Computed values

r²SCAN run on InGaZnO4 (space group P2/m), Zn on Ga's site next to a vacancy of O, with its cations ordered, on the O site with 2 Ga + 2 Zn neighbours at a mean 1.99 Å, net spin 1 μB at charge 0 and 0 μB at charge -1 (remark: one charge is never the lowest (negative U); one charge would lose its carrier to a band; from an extrapolated curve; such barriers missed their lab check, and real ones can be far lower) finished: Marcus capture barrier (electron capture at charge 0) = 0.28 eV, Marcus capture barrier (hole capture at charge -1) = 0.24 eV
r²SCAN run on α-quartz SiO2 (space group P3221), C on O's site next to Ge on Si's site, charge 0, C1 symmetry, local vibrational mode: the only one, an asymmetric Si-C-Ge stretch, in a phonon gap (remark: its lab check passed, but had no case like this) finished: harmonic wavenumber = 1029 cm-1, harmonic wavenumber (¹³C in place of ¹²C at the defect's C) = 1000 cm-1
r2SCAN ΔSCF on r2SCAN+rVV10 geometries run on clean Ru(0001), Si atom (bonded to O and 3 C) of intact adsorbed SiMe3(OEt), adsorption density 0.99 nm⁻² (remark: its lab check passed, but had no case like this; at best metastable, as a reacted form is lower; the hole is probably overscreened in this small cell) finished: core-level Si 2p3/2 binding energy (from the Fermi level, calibrated to one measured line) = 101.35 eV
ωB97X-D3(BJ) run on gaseous RuI4⁺, doublet, cation of: ruthenium tetraiodide finished: Ru-I distance (center to ligand) = 2.419 Å, smallest I-Ru-I angle = 109 degrees, largest I-Ru-I angle = 110 degrees
HSE06 run on monoclinic zirconium dioxide (space group P2_1/c, #14), Te_{O} defect, O site type: 4 × Zr at mean 2.21 Å, spin polarization 1 μB at q = +3 and 0 μB at q = +2, metastable minimum used for q = +2 (remark: it has rearranged away from the named sites; one charge is never the lowest (negative U); the host also self-traps holes; such values missed their lab check) finished: emission width at 0 K (hole capture at charge +2) = 0.48 eV
PBE0-D3(BJ) run on gaseous Ga(dmap), dmap: 1-dimethylamino-2-propoxo finished: Ga-O distance (centre to ligand) = 1.857 Å, Ga-N distance (centre to ligand) = 2.415 Å, intrinsic atomic orbital charge on the central Ga = 0.32 e, Bader charge on the central Ga = 0.65 e
RPBE//r2SCAN+rVV10 run on initially clean Si(100)-p(2×2) with buckled dimers after adsorption of 3.4 F atoms per nm², removal of one surface atom as SiF4(g), surface area of 1.18 nm² per cell (remark: not checked against measurements; an upper bound) finished: removal energy (at the easiest site found, with any ligands taken from the surface) = 3.47 eV
optB88-vdW//rev-vdW-DF2 run on CH3C(CH2)OH(ads) on Rh(111) (remark: the same calculation in rev-vdW-DF2 missed its lab check on binding energies) finished: harmonic free energy of adsorption at 10 Pa (200 °C) = 0.01 eV, harmonic free energy of adsorption at 10 Pa (300 °C) = 0.28 eV, harmonic free energy of adsorption at 10 Pa (400 °C) = 0.56 eV
r2SCAN+rVV10 run on clean Pt(111), reaction MoCl5 → MoCl4* + Cl* at a full inhibitor layer of (dimethylamino)trimethylsilane (bound by SiMe3(NMe2) → SiC5H14N* + ½ H2; 1.8 per nm²), A = 1.67 nm² per cell (remark: not checked against measurements; the inhibitors move aside, over an unknown barrier) finished: reaction energy (from the separated reactants to the adsorbed products) = -2.16 eV
optB88-vdW//rev-vdW-DF2 run on dissociation step H2* → 2H* on the silicon-terminated (011) surface of PtSi (indexed with b < a < c) (remark: the same calculation in rev-vdW-DF2 missed its lab check) finished: activation barrier from the adsorbed reactant = 0.50 eV, energy of the transition state relative to the gas-phase reactant = 0.43 eV
RPBE//r2SCAN+rVV10 run on hydrogen-terminated Si(001)-2×1 surface with one germanium atom just beneath the reaction site, reaction Si2H6(g) + H* → SiH3* + SiH4(g) (exchange with a surface group; the molecule's Si atom gives one of its own H atoms to the leaving group, and takes the surface's) at a surface Si atom, A = 2.36 nm² per surface cell (remark: not checked against measurements) finished: activation barrier (from the adsorbed state) = 1.55 eV, transition-state energy (relative to the separated reactants) = 1.93 eV, reverse barrier (from the adsorbed products) = 1.85 eV, overall barrier (largest rise from any state to a later one, desorption included) = 1.93 eV
a mean-field microkinetic model on rev-vdW-DF2 (worse than guessing on published processes) run on thermal ALD of RuAl on Al-terminated RuAl(100) from Ru(dmbd)(CO)3, then Al(N(CH3)2)3, then H2, doses: 10 Pa for 2 s then 100 Pa for 10 s then 100 Pa for 10 s, with 5 s purges, dmbd: 2,3-dimethylbutadiene (remark: this model missed its lab check; growth from the precursor alone may be false; the model has no sink for the precursor's carbon, so any that stays limits growth; the cycles deposit an excess of the co-reactant's metal, off the film's composition, with solid C favoured; the co-reactant alone keeps depositing its own metal) finished: net Al growth per cycle (400 °C) = 1400 atoms/nm², net Ru growth per cycle (400 °C) = 0.27 atoms/nm²
r2SCAN+rVV10 run on solid Al2O3 (space group R-3c), etch reaction 1/2 Al2O3(s) + 3 HCl(g) + 2 PMe3(g) → AlCl3(PMe3)2(g) + 1.5 H2O(g) finished: overall reaction energy per atom removed = -0.98 eV
harmonic transition-state theory on r2SCAN+rVV10//rev-vdW-DF2 run on N2H4* + Cl* → NH2NH* + HCl* over Mo(110) at an Cl precoverage of 8.9 per nm², in-plane cell area 1.12 nm² (remark: the same calculation in rev-vdW-DF2 missed its lab check on clean surfaces' barriers; the layer rearranges into a higher form than its reference, and a lower one may exist; the barrier may be too high, as the path starts above the reactants' lowest state) finished: log10 of the forward rate constant in s⁻¹ (200 °C, per site at unit coverages) = 6.9, log10 of the forward rate constant in s⁻¹ (300 °C, per site at unit coverages) = 8.2, log10 of the forward rate constant in s⁻¹ (400 °C, per site at unit coverages) = 9.1, log10 of the backward rate constant in s⁻¹ (300 °C, per site at unit coverages) = 6.8
HSE06 on r2SCAN geometries run on non-crystalline In2O3, In atom (bonded to 6 O at 2.12 to 2.28 Å), pristine structure from quench run 4 (remark: such values missed their lab check, which had only other elements; a learned potential made the glass) finished: quadrupole coupling C_Q of ¹¹⁵In = -151 MHz
PBEsol on HSE06 geometries run on beta-silicon nitride, Sb_{N} defect, net charge -1, electron spin 1/2, host N site with 3 bonds to Si averaging 1.74 Å, symmetry close to Cs (remark: this charge is never the stable one) finished: net spin on all the N atoms = 0.38 electrons, net spin on all the Sb atoms = 0.01 electrons, net spin on all the Si atoms = 0.61 electrons